Calculated properties

## Ca2Ge7O16 (P-4b2)
HSE06 results
calculated E_g: 5.1 eV
experiment: optical gap = 5.5 eV (powder, diffuse reflectance)

## anhydrite II (CaSO4)
DD-r²SCANH results
calculated E_g: 10.5 eV

## DyHI2 (P63/mmc)
r²SCAN+rVV10 results
remark: 4f levels left out
calculated E_g: 3.2 eV

## SrEr2O4 (Pnma)
HSE06 results
remark: 4f levels left out
calculated E_g: 5.3 eV